{"compound": "GeSi₇C₂", "space_group": "Imm2, no. 44", "system": "under 1.5 GPa pressure", "method": "hybrid DFT (HSE06)", "volume [Å³ per atom]": 15}